Calculated properties

At the PET-OMat-S (machine-learned potential) level, a sheet of Sn2Si2S2TeSe5 shows a mixing energy relative to isostructural SnSiSSe3 and SnSiSTe3 sheets of 13.91 meV/atom.